When Zr$_3$SiO$_8$ [R$\bar{3}$m, no. 166] is calculated with PBEsol, the ΔE$_f$ is -3.06 eV/atom.